Simulation summary

With ωB97M-V//ωB97X-D3(BJ), we obtain for the gas-phase ion-pair dissociation e⁻ + CrOCl2 → CrOCl⁺ + Cl⁻ + e⁻ (remark: not checked against measurements; a ground state's spin is unsure) a thermochemical threshold at 0 K of 9.25 eV.

Calculations on the gas-phase electron–CoFCl2 collision process yielding the CoCl2⁺ fragment ion, a neutral F atom and 2 free electrons with PBE0-D3(BJ)//ωB97X-D3(BJ) (remark: not checked against measurements) yield a thermochemical threshold at 0 K of 13.24 eV.

Calculations on the gas-phase ion-pair formation e⁻ + TeCl(OiPr) → Te(OiPr)⁺ + Cl⁻ + e⁻ with r2SCAN-D4//ωB97X-D3(BJ) (remark: not checked against measurements) yield a thermochemical threshold at 0 K of 7.11 eV.

With ωB97M-V//ωB97X-D3(BJ), we obtain for the gas-phase dissociative electron attachment e⁻ + HOI → OH + I⁻ (remark: not checked against measurements) a thermochemical threshold at 0 K of -0.99 eV.